compound	symmetry	system	method	remark	result
AlVTe₄	#187	-	r2SCAN	-	density of states within about 0.2 eV of the Fermi level 0.417 states/eV per atom; spin polarisation near the Fermi level 10.71 %; largest spin moment on one atom 1.326 μB
SrZrN₂	#166	-	PET-OMat-S (machine-learned potential)	-	shear modulus (Hill average) 102.8 GPa; Young's modulus (Hill average) 249.5 GPa; elastic constant C11 293.8 GPa; elastic constant C12 80.57 GPa; elastic constant C13 62.96 GPa; elastic constant C33 306.1 GPa
Si4CSn3	Pm	+1% uniaxial strain along [010]	LDA	-	density of states within about 0.2 eV of the Fermi level 0.162 states/eV per atom; energy relative to the unstrained cell 0.538 meV/atom; uniaxial stress, positive in tension 0.885 GPa
Fe₂NiB	#82	+1.5% equibiaxial strain in (001), other strain components zero	PBEsol	-	magnetic moment 1.02 μB/atom
NaAu₃S₂	#12	-	PBE	-	density 7.562 g/cm³; mean distance to the nearest neighbour 2.428 Å; lattice constant a 17.56 Å; lattice constant b 4.440 Å; lattice constant c 8.384 Å; β of the conventional cell 114.3 °
WCrB₈	#12	biaxially strained by -1.5% in the (100) plane	PBE	-	longest distance from W to its first shell of neighbours 2.287 Å; strain normal to the (100) plane 0.686 %
Si₇C₆Ge	#8	-	r2SCAN	-	density of states within about 0.4 eV of the Fermi level 0.110 states/eV per atom
In₂GeSiO₇	#8	biaxially strained by +2.4% in the (001) plane	PBE	doubtful	hole mass (harmonic mean over directions) 8.751 m_e